Relaxed structures from a DFT study of these cases:
- a Si vacancy with added H near the interface of HfO2/SiO2 on Si0.75Ge0.25(001) strained to Si
- a Si vacancy near the interface of HfO2/SiO2 on Si0.75Ge0.25(001) strained to Si

They can include metastable forms and reference structures, such as a clean host or a free molecule. Learned potentials proposed many of the starting structures, and made any amorphous part.

A periodic cell (Ge22H4Hf33O130Si99, charge +2), relaxed in HSE06:
288
Lattice="10.8885 0 0 0 10.8885 0 1.0626 -0.3853 38.1647" pbc="T T T"
O 2.837 2.772 0.153
Si 4.047 3.86 0.221
O 8.315 8.142 0.201
Si 9.481 9.27 0.198
Si 1.59 1.752 0.33
Si 2.002 7.065 0.275
Si 4.071 9.405 0.275
Si 7.206 6.983 0.401
Si 7.5 1.803 0.482
Si 9.133 3.57 0.492
Si 0.25 8.14 1.502
Ge 2.83 0.063 1.558
Si 8.521 0.056 1.636
Si 5.679 2.777 1.615
Si 3.07 5.514 1.638
Ge 5.583 8.187 1.632
Ge 0.054 2.757 1.779
Ge 8.297 5.387 1.751
Si 4.296 1.385 2.94
Ge 1.551 4.223 2.982
Si 9.814 6.789 2.951
Si 1.514 9.525 2.97
Ge 7.02 9.62 2.956
Si 6.907 4.089 3.145
Si 4.328 6.813 3.108
Si 9.759 1.293 3.182
Ge 8.403 8.164 4.339
Si 5.618 0.042 4.375
Si 8.335 2.711 4.427
Ge 2.93 2.75 4.353
Si 0.189 5.506 4.439
Si 2.905 8.205 4.367
Si 0.261 -0.041 4.473
Si 5.642 5.483 4.516
Si 1.558 6.858 5.743
Si 1.589 1.376 5.796
Si 6.981 1.358 5.754
Si 4.248 4.12 5.781
Si 9.721 4.093 5.771
Si 7.046 6.832 5.813
Si 9.747 9.514 5.764
Si 4.277 9.559 5.756
Ge 8.368 -0.006 7.146
Ge 5.605 2.717 7.124
Si 11.084 2.732 7.139
Si 5.657 8.207 7.148
Si 2.968 0.05 7.16
Ge 2.886 5.49 7.163
Si 8.403 5.473 7.166
Ge 11.064 8.147 7.174
Si 9.764 1.349 8.526
Si 1.501 4.121 8.533
Ge 6.987 4.105 8.519
Si 4.285 6.862 8.519
Ge 1.571 9.575 8.529
Si 4.303 1.38 8.572
Si 9.715 6.792 8.594
Si 7.034 9.506 8.555
Si 5.681 0.008 9.92
Si 11.073 0.006 9.936
Ge 8.363 2.699 9.941
Si 2.907 2.777 9.86
Si 5.649 5.511 9.905
Si 11.059 5.439 9.962
Ge 2.959 8.21 9.974
Si 8.36 8.153 9.964
Si 4.076 4.363 11.149
Si 1.601 1.391 11.174
Si 7.151 1.167 11.304
Si 9.668 4.096 11.305
Si 1.536 6.822 11.292
Si 6.975 6.796 11.313
Si 9.715 9.529 11.326
Si 4.395 9.58 11.314
Ge 11.052 2.645 12.534
Ge 3.163 0.277 12.568
Ge 8.148 5.277 12.729
Ge 5.69 8.183 12.75
Si 11.101 8.177 12.703
Si 2.919 5.594 12.776
Si 8.379 -0.097 12.877
Si 1.73 9.654 13.818
Ge 1.528 4.058 13.892
Si 9.667 6.765 14.008
Si 9.805 1.306 14.076
Si 4.67 1.643 14.145
Si 6.614 3.724 14.215
Si 4.242 6.962 14.211
Ge 7.029 9.452 14.385
Si 2.758 2.571 15.212
Si 10.802 5.145 15.203
Si 0.64 0.202 15.266
Si 8.583 2.85 15.316
Si 3.294 8.868 15.359
Si 5.131 10.535 15.409
Si 5.742 5.647 15.46
O 1.785 1.321 15.58
Si 8.217 7.695 15.611
O 9.614 4.084 15.653
O 7.096 6.515 15.726
H 0.63 5.733 16.345
O 3.047 3.348 16.585
O 8.155 2.097 16.684
O 11.253 10.318 16.672
H 5.435 -0.026 16.829
O 2.503 8.718 16.8
O 5.06 5.437 16.909
O 8.831 7.958 17.094
Si 1.279 9.39 17.673
O 6.473 3.561 17.94
Si 2.576 3.364 18.145
Si 7.837 2.705 18.167
O 1.058 3.964 18.228
O 10.052 5.888 18.167
Si 5.307 4.629 18.296
O 11.185 8.253 18.251
Si 9.773 7.469 18.351
O 9.216 3.462 18.59
O 2.644 1.861 18.692
O 3.831 4.167 18.809
Si 10.494 4.466 18.831
O 1.933 10.247 18.861
O 7.384 1.546 19.16
O 5.963 5.529 19.452
Si 2.051 0.751 19.701
O 9.022 7.75 19.768
O 11.445 1.274 20.058
O 6.647 10.081 20.13
Si 7.51 0.548 20.424
O 10.706 4.687 20.39
O 9.114 0.28 20.549
O 2.933 0.588 21.024
Si 6.381 5.179 20.987
Si 10.366 1.031 21.216
O 7.817 4.513 21.241
Si 9.193 7.986 21.378
Hf 5.983 8.808 21.477
O 5.267 4.161 21.602
O 6.378 6.662 21.653
O 10.366 8.938 21.735
O 7.08 1.19 21.824
O 3.24 5.758 21.826
Hf 9.695 4.454 22.02
O 4.139 8.226 22.007
O 10.011 2.409 22.059
O 9.3 6.57 22.21
O 7.853 8.567 22.189
O 2.849 3.145 22.335
O 1.548 7.703 22.304
Si 3.876 4.372 22.364
O 11 0.267 22.494
Si 3.01 7.192 22.524
O 5.388 10.27 22.747
Hf 3.138 1.037 22.954
O 11.271 4.808 23.312
Hf 0.688 9.23 23.282
O 2.579 9.959 23.436
Hf 7.572 6.649 23.491
Hf 6.57 0.845 23.713
O 4.888 1.946 23.748
O 1.569 1.814 23.871
O 3.828 4.609 24.014
O 6.465 5.022 23.981
Hf 10.423 1.536 24.12
O 8.847 4.868 24.099
O 8.395 1.989 24.173
O 3.345 7.221 24.196
O 5.871 7.622 24.189
Hf 1.833 3.827 24.34
Hf 4.426 9.201 24.298
O 11.455 7.824 24.815
Hf 10.419 6.031 24.898
O 8.725 7.442 24.943
O 10.632 10.605 24.895
Hf 5.033 5.925 25.147
O 6.206 10.152 25.065
O 3.699 0.332 25.22
Hf 7.486 3.612 25.178
O 10.995 3.065 25.417
O 1.369 5.482 25.619
O 6.566 1.677 25.703
Hf 4.529 2.194 25.879
O 2.702 3.003 26.051
O 5.574 4.012 26.084
Hf 2.146 7.315 26.17
O 3.698 8.774 26.19
O 6.69 6.267 26.484
O 3.747 6.029 26.667
O 8.598 9.764 26.684
O 9.776 5.99 26.769
Hf 6.814 -0.255 26.928
Hf 8.291 7.579 26.945
Hf 10.516 10.424 26.949
O 1.445 0.771 27.019
O 1.269 9.116 27.032
O 7.975 3.751 27.073
Hf 3.006 10.47 27.072
O 9.919 1.454 27.201
Hf 0.924 2.708 27.318
O 4.678 0.89 27.51
O 6.504 8.807 27.726
Hf 6.499 4.916 28.055
O 1.926 6.892 28.225
O 9.965 7.926 28.183
O 7.251 1.13 28.35
O 10.375 3.907 28.366
Hf 8.861 2.492 28.538
O 2.233 3.775 28.481
O 4.899 3.665 28.617
Hf 3.364 5.463 28.646
O 8.014 6.168 28.706
Hf 9.945 5.852 28.904
O 5.205 6.385 29.007
O 2.758 9.707 29.029
O 10.612 10.321 29.03
Hf 0.822 8.505 29.132
Hf 5.585 1.876 29.358
O 0.912 1.86 29.525
O 7.285 3.458 29.57
Hf 5.766 8.319 29.553
O 5.39 10.463 29.8
O 3.726 1.496 30.068
O 11.051 6.933 30.278
O 9.253 1.861 30.432
Hf 2.349 2.959 30.36
O 2.887 5.099 30.535
O 7.375 8.206 30.543
Hf 10.882 0.477 30.739
Hf 3.598 10.351 30.675
O 9.532 4.634 30.925
O 0.901 9.351 31.043
O 4.406 8.468 31.061
O 5.852 2.477 31.409
Hf 7.92 3.226 31.552
O 1.941 0.837 31.768
O 1.061 3.679 31.826
Si 10.58 4.484 32.13
Si 7.709 8.405 32.105
O 3.508 3.381 32.223
O 7.072 4.908 32.256
Hf 11.153 7.852 32.285
O 9.877 0.086 32.441
O 2.393 7.206 32.425
O 9.166 7.846 32.379
O 7.457 9.948 32.489
Hf 2.512 5.18 32.604
Si 4.824 2.589 32.669
O 7.816 1.706 32.817
O 11.236 5.801 32.779
O 6.504 7.583 32.923
O 3.218 9.833 32.866
Si 8.409 0.24 33.083
Si 2.741 0.464 33.15
O 4.244 1.121 33.069
O 4.73 5.943 33.11
Hf 4.057 7.946 33.11
O 9.783 3.572 33.25
Si 6.376 5.934 33.249
O 5.422 3.303 34.014
O 11.199 8.692 34.099
O 1.92 0.773 34.474
O 2.431 5.186 34.579
O 8.268 0.051 34.714
O 7.186 5.837 34.671
Si 9.986 3.418 34.894
O 3.424 7.601 34.987
O 11.509 2.874 35.268
O 9.27 7.445 35.436
O 3.488 2.515 35.532
O 8.81 2.484 35.459
Si 5.109 2.773 35.526
O 9.629 4.887 35.458
Si 10.768 8.114 35.52
Si 1.954 1.944 35.591
Si 8.489 6.043 35.615
Si 2.447 6.439 35.583
Si 7.809 1.226 35.707
O 6.2 1.559 35.682
O 11.839 6.975 35.923
O 5.438 3.76 36.799
O 10.807 9.191 36.784
O 1.86 1.249 37.064
O 2.861 5.86 37.066
O 7.87 5.978 37.127
O 8.105 0.758 37.229
H 5.786 9.598 37.241
H 10.713 3.65 37.361
O 4.01 7.929 38

A periodic cell (Ge22H4Hf33O130Si99, charge -1, net moment 1 μB), relaxed in HSE06:
288
Lattice="10.8885 0 0 0 10.8885 0 1.0626 -0.3853 38.1647" pbc="T T T"
O 2.843 2.757 0.085
O 8.314 8.132 0.136
Si 4.044 3.854 0.24
Si 9.475 9.267 0.217
Si 1.598 1.742 0.346
Si 1.998 7.068 0.306
Si 4.064 9.393 0.297
Si 7.204 6.985 0.419
Si 7.491 1.802 0.512
Si 9.128 3.565 0.511
Si 0.242 8.138 1.514
Si 8.508 0.048 1.643
Ge 2.826 0.056 1.567
Si 5.668 2.775 1.63
Si 3.066 5.506 1.64
Ge 5.583 8.182 1.643
Ge 0.063 2.753 1.774
Ge 8.296 5.39 1.753
Si 4.291 1.38 2.961
Ge 1.555 4.215 3.002
Si 9.806 6.792 2.974
Si 1.512 9.521 2.986
Ge 7.014 9.619 2.981
Si 4.33 6.799 3.117
Si 9.758 1.289 3.18
Si 6.905 4.092 3.153
Si 5.611 0.045 4.388
Ge 2.921 2.74 4.373
Si 8.341 2.711 4.433
Si 0.2 5.509 4.44
Si 2.906 8.193 4.372
Ge 8.398 8.166 4.356
Si 5.642 5.475 4.53
Si 0.245 10.842 4.478
Si 1.565 1.368 5.81
Si 6.978 1.367 5.768
Si 4.248 4.11 5.8
Si 9.734 4.098 5.776
Si 7.035 6.842 5.828
Si 1.56 6.856 5.763
Si 4.275 9.545 5.764
Si 9.736 9.52 5.789
Si 2.942 0.027 7.149
Ge 8.36 0.002 7.163
Ge 5.609 2.72 7.15
Si 11.078 2.735 7.173
Ge 2.891 5.487 7.179
Si 8.423 5.492 7.155
Ge 11.066 8.149 7.186
Si 5.65 8.208 7.171
Ge 7.018 4.146 8.507
Si 4.304 6.84 8.548
Si 4.264 1.348 8.55
Si 9.727 1.376 8.565
Si 1.526 4.104 8.561
Si 9.721 6.804 8.617
Si 7.002 9.539 8.582
Ge 1.556 9.571 8.564
Si 5.67 0.058 9.926
Si 2.963 2.784 9.877
Si 5.631 5.466 9.911
Si 11.049 0.023 9.955
Ge 8.296 2.704 9.969
Si 11.078 5.436 9.974
Ge 2.964 8.189 9.987
Si 8.347 8.18 9.967
Si 1.617 1.391 11.169
Si 4.527 3.911 11.271
Si 9.664 4.103 11.302
Si 1.603 6.755 11.334
Si 6.981 6.789 11.296
Si 4.379 9.596 11.308
Si 6.705 1.587 11.406
Si 9.635 9.602 11.361
Ge 11.063 2.654 12.53
Ge 3.12 0.232 12.606
Si 3.116 5.393 12.665
Ge 5.687 8.182 12.734
Si 11.092 8.187 12.685
Si 8.184 0.117 12.799
Ge 8.215 5.353 12.75
Si 1.696 9.62 13.823
Ge 1.61 4.037 13.867
Si 9.714 6.806 14.03
Si 9.752 1.333 14.053
Si 4.604 1.496 14.148
Si 6.792 3.882 14.187
Si 4.263 6.865 14.163
Ge 7.006 9.532 14.346
Si 0.577 0.179 15.246
Si 2.735 2.465 15.204
Si 10.924 5.193 15.182
Si 8.679 2.983 15.307
Si 3.259 8.742 15.317
Si 5.868 5.702 15.436
Si 5.023 10.417 15.425
Si 8.253 7.813 15.592
O 1.626 1.354 15.682
O 9.815 4.101 15.765
O 7.075 6.724 15.859
H 0.773 5.812 16.305
O 3.053 3.298 16.575
O 8.209 2.197 16.676
O 11.209 10.261 16.666
O 2.462 8.622 16.793
O 5.141 5.411 16.881
H 5.312 10.671 16.869
O 8.891 8.059 17.105
Si 1.281 9.366 17.63
Si 2.594 3.382 18.106
O 6.476 3.529 18.088
Si 7.875 2.719 18.155
O 10.059 5.926 18.177
O 1.076 3.984 18.25
Si 5.317 4.64 18.268
Si 9.791 7.513 18.336
O 11.209 8.283 18.363
O 9.224 3.492 18.669
O 2.669 1.913 18.755
O 3.83 4.211 18.789
Si 10.511 4.499 18.801
O 1.973 10.261 18.8
O 7.498 1.497 19.126
O 5.94 5.561 19.458
Si 2.055 0.743 19.65
O 9.024 7.75 19.787
O 11.435 1.234 20.034
O 6.66 10.076 20.137
Si 7.53 0.546 20.407
O 10.722 4.727 20.383
O 9.113 0.232 20.645
O 2.906 0.565 21.015
Si 6.367 5.174 20.964
Si 10.39 1.012 21.212
O 7.808 4.53 21.273
Si 9.191 7.975 21.379
Hf 5.992 8.782 21.438
O 5.265 4.15 21.604
O 6.353 6.644 21.674
O 7.053 1.213 21.793
O 3.237 5.757 21.836
O 10.339 8.937 21.803
Hf 9.708 4.453 21.973
O 10.035 2.398 22.058
O 4.15 8.225 22.063
O 9.311 6.563 22.233
O 7.836 8.537 22.193
O 2.833 3.146 22.331
O 1.552 7.705 22.316
Si 3.873 4.364 22.354
O 11.06 0.274 22.494
Si 3.01 7.185 22.538
O 5.422 10.239 22.733
Hf 3.115 1.03 22.913
O 11.265 4.797 23.315
Hf 0.695 9.233 23.295
O 2.595 9.957 23.448
Hf 7.566 6.616 23.477
Hf 6.568 0.839 23.673
O 4.872 1.917 23.726
O 1.58 1.816 23.888
O 3.83 4.59 24.011
O 6.458 4.994 23.994
Hf 10.43 1.54 24.102
O 8.843 4.857 24.115
O 8.399 1.975 24.164
O 3.338 7.2 24.212
O 5.872 7.59 24.22
Hf 1.833 3.824 24.337
Hf 4.443 9.181 24.28
O 11.453 7.825 24.826
Hf 10.413 6.028 24.884
O 8.713 7.43 24.941
O 10.631 10.609 24.894
O 6.213 10.145 25.052
O 3.706 0.32 25.242
Hf 7.492 3.598 25.176
Hf 5.032 5.906 25.154
O 10.995 3.053 25.421
O 1.362 5.477 25.618
O 6.561 1.669 25.68
Hf 4.524 2.176 25.858
O 2.704 3.001 26.056
O 5.575 3.996 26.101
Hf 2.148 7.308 26.171
O 3.7 8.764 26.186
O 6.687 6.26 26.497
O 3.743 6.015 26.672
O 8.603 9.758 26.68
O 9.776 5.99 26.764
Hf 6.821 -0.25 26.908
Hf 8.292 7.569 26.937
Hf 10.522 10.42 26.947
O 1.452 0.763 27.022
O 1.274 9.113 27.035
O 7.977 3.744 27.073
Hf 3.016 10.46 27.071
O 9.924 1.446 27.209
Hf 0.931 2.701 27.318
O 4.686 0.896 27.511
O 6.495 8.821 27.722
Hf 6.502 4.908 28.059
O 1.934 6.893 28.229
O 9.967 7.925 28.179
O 7.254 1.132 28.339
O 10.379 3.905 28.36
Hf 8.866 2.49 28.541
O 2.232 3.777 28.481
O 4.899 3.679 28.641
Hf 3.371 5.46 28.655
O 8.018 6.163 28.707
Hf 9.95 5.849 28.904
O 5.209 6.392 29.008
O 2.767 9.706 29.038
O 10.615 10.318 29.029
Hf 0.824 8.5 29.137
Hf 5.587 1.873 29.361
O 0.914 1.858 29.521
O 7.291 3.454 29.57
Hf 5.761 8.329 29.55
O 5.399 10.48 29.813
O 3.722 1.5 30.057
O 11.057 6.925 30.27
O 9.26 1.859 30.428
Hf 2.349 2.962 30.363
O 2.885 5.096 30.538
O 7.372 8.209 30.533
Hf 10.886 0.474 30.742
Hf 3.604 10.359 30.686
O 9.537 4.634 30.914
O 0.892 9.345 31.045
O 4.409 8.476 31.057
O 5.847 2.484 31.404
Hf 7.922 3.228 31.56
O 1.939 0.832 31.76
O 1.057 3.672 31.824
Si 10.577 4.48 32.129
Si 7.71 8.396 32.099
O 3.504 3.375 32.221
O 7.068 4.911 32.243
Hf 11.157 7.852 32.306
O 9.874 0.086 32.437
O 2.394 7.201 32.419
O 9.168 7.832 32.352
O 7.465 9.938 32.484
Hf 2.511 5.174 32.621
Si 4.823 2.586 32.674
O 7.808 1.691 32.788
O 11.237 5.797 32.772
O 6.505 7.578 32.912
O 3.207 9.827 32.859
O 4.245 1.105 33.031
Si 8.408 0.235 33.089
O 4.73 5.942 33.101
Hf 4.052 7.94 33.124
Si 2.736 0.461 33.151
O 9.767 3.571 33.234
Si 6.377 5.929 33.253
O 5.423 3.296 34.01
O 11.178 8.703 34.094
O 1.914 0.77 34.465
O 2.442 5.193 34.578
O 8.26 0.053 34.709
O 7.185 5.833 34.663
Si 9.979 3.416 34.898
O 3.416 7.599 34.974
O 11.506 2.867 35.231
O 8.788 2.482 35.417
O 9.624 4.893 35.43
O 9.259 7.446 35.401
O 3.481 2.515 35.483
Si 5.105 2.773 35.541
Si 10.752 8.123 35.531
Si 1.951 1.938 35.601
Si 8.483 6.045 35.63
Si 2.441 6.439 35.605
Si 7.8 1.224 35.724
O 6.19 1.546 35.655
O 11.822 6.965 35.87
O 5.44 3.76 36.791
O 10.811 9.188 36.779
O 1.865 1.241 37.053
O 2.843 5.871 37.071
O 7.866 5.978 37.123
O 8.108 0.772 37.227
H 10.668 3.607 37.347
H 5.775 9.582 37.252
O 4.009 7.918 37.979

A periodic cell (Ge22H4Hf33O130Si99, net moment 2 μB), relaxed in HSE06:
288
Lattice="10.8885 0 0 0 10.8885 0 1.0626 -0.3853 38.1647" pbc="T T T"
O 2.788 2.762 0.118
O 8.255 8.14 0.166
Si 9.428 9.262 0.228
Si 1.545 1.74 0.35
Si 3.995 3.851 0.253
Si 1.943 7.057 0.314
Si 4.005 9.392 0.313
Si 7.154 6.981 0.421
Si 7.438 1.794 0.525
Si 9.069 3.56 0.529
Si 0.183 8.126 1.53
Ge 2.764 0.054 1.579
Si 5.608 2.765 1.646
Ge 5.525 8.171 1.65
Si 8.454 0.039 1.661
Si 3.009 5.499 1.658
Ge 10.892 2.741 1.784
Ge 8.235 5.387 1.767
Si 4.216 1.376 2.978
Ge 1.487 4.208 3.014
Si 9.74 6.787 2.992
Si 1.448 9.518 2.998
Ge 6.951 9.607 2.993
Si 4.269 6.798 3.132
Si 9.699 1.286 3.199
Si 6.841 4.09 3.163
Si 5.543 0.042 4.392
Ge 2.837 2.728 4.396
Si 8.272 2.707 4.443
Si 2.845 8.196 4.384
Ge 8.326 8.151 4.38
Si 0.127 5.496 4.456
Si 5.574 5.468 4.545
Si 0.182 10.834 4.499
Si 6.906 1.361 5.773
Si 4.183 4.09 5.804
Si 9.647 4.091 5.798
Si 1.495 6.848 5.76
Si 9.664 9.516 5.802
Si 4.208 9.557 5.777
Si 1.477 1.365 5.856
Si 6.961 6.826 5.862
Si 2.891 0.044 7.183
Ge 8.276 0 7.171
Ge 5.543 2.709 7.165
Si 10.948 2.717 7.216
Ge 2.821 5.466 7.164
Si 8.333 5.457 7.203
Ge 10.997 8.137 7.18
Si 5.578 8.22 7.18
Si 1.436 4.095 8.537
Si 4.229 6.832 8.516
Ge 1.48 9.574 8.546
Si 4.229 1.358 8.606
Si 9.559 1.375 8.639
Ge 6.925 4.098 8.583
Si 9.652 6.794 8.613
Si 6.937 9.543 8.604
Si 10.952 0.007 9.926
Si 2.863 2.797 9.867
Si 5.562 5.507 9.91
Ge 2.859 8.143 9.937
Si 5.609 0.025 9.995
Si 10.996 5.412 9.957
Si 8.299 8.179 9.963
Ge 8.1 2.652 10.155
Si 1.512 1.381 11.11
Si 4.199 4.178 11.238
Si 9.611 4.075 11.307
Si 1.472 6.781 11.313
Si 6.935 6.804 11.293
Si 4.3 9.493 11.254
Si 9.62 9.558 11.364
Si 6.637 1.293 11.748
Ge 2.967 0.112 12.456
Ge 11.041 2.655 12.529
Ge 8.255 5.424 12.714
Si 2.958 5.557 12.685
Ge 5.672 8.196 12.74
Si 11.036 8.17 12.679
Si 8.3 -0.02 12.879
Si 4.636 1.357 13.699
Ge 1.596 4.05 13.842
Si 1.668 9.548 13.809
Si 9.825 1.311 14.086
Si 9.726 6.787 14.066
Si 6.982 4.039 14.232
Si 4.256 6.898 14.172
Ge 7.066 9.465 14.382
Si 2.889 2.504 15.041
Si 0.697 0.185 15.229
Si 10.957 5.174 15.213
Si 5.069 10.465 15.25
Si 8.762 2.94 15.346
Si 3.302 8.784 15.293
O 1.915 1.259 15.454
Si 5.839 5.729 15.46
Si 8.267 7.767 15.638
O 9.873 4.072 15.811
O 7.066 6.706 15.909
H 0.832 5.83 16.293
O 3.182 3.218 16.478
H 5.234 0.118 16.631
O 8.25 2.147 16.681
O 0.466 10.378 16.702
O 2.557 8.696 16.784
O 5.105 5.406 16.876
O 8.935 8.023 17.117
Si 1.365 9.398 17.652
Si 2.663 3.306 18.015
O 6.563 3.579 17.988
Si 7.926 2.72 18.156
O 1.15 3.938 18.153
O 10.159 5.905 18.161
Si 5.356 4.619 18.254
Si 9.869 7.487 18.336
O 11.273 8.279 18.284
O 2.697 1.828 18.636
O 9.298 3.472 18.626
O 3.885 4.114 18.737
Si 10.601 4.462 18.774
O 2.028 10.213 18.881
O 7.484 1.549 19.152
O 5.954 5.534 19.448
Si 2.119 0.741 19.663
O 9.11 7.735 19.774
O 0.621 1.262 20.039
O 6.711 10.088 20.128
Si 7.577 0.558 20.411
O 10.812 4.671 20.352
O 9.174 0.268 20.577
O 2.995 0.619 21.007
Si 6.412 5.176 20.959
Si 10.438 1.032 21.199
O 7.863 4.538 21.23
Si 9.248 7.98 21.372
Hf 6.035 8.801 21.444
O 5.314 4.156 21.609
O 6.405 6.654 21.648
O 7.127 1.201 21.812
O 3.289 5.768 21.826
O 10.39 8.952 21.779
O 10.068 2.411 22.046
Hf 9.767 4.465 21.953
O 4.191 8.236 22.033
O 9.364 6.566 22.216
O 7.891 8.542 22.172
O 2.879 3.161 22.333
O 1.595 7.715 22.302
Si 3.919 4.377 22.358
O 11.088 0.284 22.483
Si 3.055 7.198 22.524
O 5.464 10.252 22.735
Hf 3.165 1.052 22.927
O 11.306 4.805 23.3
Hf 0.738 9.243 23.286
O 2.635 9.971 23.428
Hf 7.608 6.627 23.467
Hf 6.611 0.848 23.692
O 4.919 1.934 23.731
O 1.614 1.829 23.878
O 3.868 4.608 24.011
O 6.498 5.012 23.988
Hf 10.466 1.55 24.098
O 8.883 4.863 24.092
O 8.436 1.986 24.168
O 3.381 7.22 24.198
O 5.913 7.608 24.196
Hf 1.872 3.837 24.336
Hf 4.477 9.196 24.28
O 11.489 7.833 24.812
Hf 10.446 6.035 24.88
O 8.748 7.436 24.932
O 10.668 10.62 24.887
O 6.24 10.157 25.06
O 3.733 0.338 25.232
Hf 7.529 3.612 25.174
Hf 5.07 5.925 25.15
O 11.027 3.067 25.414
O 1.397 5.489 25.61
O 6.599 1.681 25.689
Hf 4.56 2.192 25.868
O 2.737 3.011 26.052
O 5.61 4.013 26.092
Hf 2.178 7.32 26.169
O 3.729 8.778 26.179
O 6.715 6.276 26.492
O 3.775 6.029 26.666
O 8.632 9.765 26.676
O 9.806 5.998 26.757
Hf 6.851 -0.244 26.92
Hf 8.322 7.578 26.935
Hf 10.55 10.433 26.943
O 1.478 0.776 27.018
O 1.3 9.123 27.03
O 8.005 3.757 27.073
Hf 3.041 10.473 27.069
O 9.947 1.459 27.206
Hf 0.952 2.712 27.316
O 4.711 0.903 27.511
O 6.524 8.829 27.729
Hf 6.526 4.918 28.055
O 1.957 6.9 28.224
O 9.993 7.929 28.178
O 7.276 1.14 28.348
O 10.402 3.915 28.361
Hf 8.889 2.499 28.544
O 2.254 3.781 28.479
O 4.921 3.683 28.625
Hf 3.393 5.464 28.651
O 8.043 6.172 28.701
Hf 9.973 5.858 28.904
O 5.23 6.398 29.007
O 2.787 9.717 29.035
O 10.636 10.326 29.024
Hf 0.846 8.509 29.136
Hf 5.605 1.882 29.364
O 0.925 1.866 29.52
O 7.306 3.462 29.57
Hf 5.774 8.336 29.552
O 5.414 10.489 29.815
O 3.737 1.512 30.058
O 11.076 6.935 30.272
O 9.274 1.868 30.432
Hf 2.358 2.969 30.364
O 2.898 5.105 30.534
O 7.381 8.211 30.539
Hf 10.896 0.481 30.742
Hf 3.619 10.37 30.686
O 9.545 4.644 30.916
O 0.903 9.355 31.046
O 4.421 8.486 31.063
O 5.856 2.496 31.41
Hf 7.932 3.237 31.562
O 1.949 0.844 31.759
O 1.065 3.686 31.826
Si 10.584 4.492 32.132
Si 7.715 8.401 32.105
O 3.51 3.386 32.221
O 7.071 4.916 32.248
Hf 11.161 7.864 32.306
O 9.882 0.091 32.438
O 2.398 7.214 32.423
O 9.173 7.836 32.358
O 7.471 9.945 32.488
Hf 2.518 5.187 32.617
Si 4.828 2.598 32.677
O 7.819 1.7 32.793
O 11.242 5.81 32.776
O 6.509 7.584 32.919
O 3.214 9.839 32.865
O 4.248 1.119 33.041
Si 8.415 0.242 33.09
O 4.728 5.951 33.101
Hf 4.054 7.952 33.129
Si 2.74 0.472 33.151
O 9.771 3.584 33.24
Si 6.376 5.935 33.252
O 5.412 3.309 34.023
O 11.169 8.708 34.105
O 1.907 0.78 34.461
O 2.437 5.196 34.578
O 8.26 0.062 34.713
O 7.174 5.834 34.668
Si 9.97 3.423 34.9
O 3.416 7.599 34.984
O 11.494 2.875 35.247
O 8.78 2.49 35.428
O 9.614 4.896 35.445
O 9.247 7.447 35.417
O 3.468 2.514 35.502
Si 5.091 2.776 35.546
Si 10.741 8.123 35.536
Si 1.936 1.941 35.601
Si 8.47 6.046 35.633
Si 2.434 6.441 35.603
Si 7.791 1.231 35.722
O 6.18 1.555 35.661
O 11.817 6.973 35.883
O 5.409 3.752 36.815
O 10.782 9.181 36.799
O 1.833 1.238 37.054
O 2.82 5.864 37.077
O 7.84 5.974 37.126
O 8.083 0.775 37.233
H 5.717 9.584 37.272
H 10.613 3.602 37.367
O 3.943 7.923 38.01
